{"formula": "NaCl-type SrO", "xc": "GW (G0W0 from r²SCAN)", "computed bandgap energy [eV]": 5.61, "experiment": "band gap = 5.8 eV"}
{"formula": "MgCrSi2O6", "sg": "Pbca", "xc": "r²SCAN+U", "atomic volume [Å^3/atom]": 10.8}
{"formula": "Na3KRb2Br6", "sg": "C2/m, No. 12", "xc": "hybrid DFT (HSE06)", "computed direct band gap [eV]": 5.41, "computed band-gap energy (incl. SOC) [eV]": 5.24, "computed min. direct gap (incl. SOC) [eV]": 5.24}
{"formula": "Ni9CrSb2", "sg": "P4/mmm, No. 123", "xc": "DFT (r2SCAN)", "average QTAIM charge of Cr [e]": 0.85, "average QTAIM charge of Ni [e]": -0.17, "average QTAIM charge of Sb [e]": 0.32}
{"formula": "OsKOCl4", "sg": "C2/m, No. 12", "xc": "hybrid DFT (HSE06)", "computed direct band gap [eV]": 1.54}
{"formula": "InAg2TlTe4", "sg": "I-4, No. 82", "xc": "r²SCAN+rVV10", "formation energy from the elements [eV atom⁻¹]": -0.22}
{"formula": "Rb2MnSO4F3", "sg": "P2_1/c, No. 14", "xc": "r²SCAN+U", "electron effective mass perpendicular to the bc plane [m_0]": 20}
{"formula": "BiRaKO4", "sg": "I4mm, No. 107", "xc": "DFT (r2SCAN)", "nearest-neighbour Bi–O distance [Å]": 2.02, "nearest-neighbour Ra–O distance [Å]": 2.64, "nearest-neighbour K–O distance [Å]": 2.80}
{"formula": "Rb5LiO2Se", "sg": "P4/mmm", "xc": "r²SCAN+rVV10", "atomic volume [Å^3/atom]": 30.5}
{"formula": "Sc2Zr5Al", "sg": "Amm2", "xc": "DFT (r2SCAN)", "ε′(633 nm)": -4.1, "Im(ε) at 633 nm": 22}
{"formula": "Ti4AuSiN2", "sg": "P-6m2", "xc": "DFT (r2SCAN)", "per-atom electron population of the occupied N(2p) states": 4.1, "occupied N 2p band center relative to the Fermi level [eV]": -5.74}
{"formula": "GaZn2PN4", "sg": "I-4, No. 82", "xc": "DFT (r2SCAN)", "average QTAIM charge of Zn [e]": 1.14, "average QTAIM charge of Ga [e]": 1.69, "average QTAIM charge of P [e]": 3.54, "average QTAIM charge of N [e]": -1.88}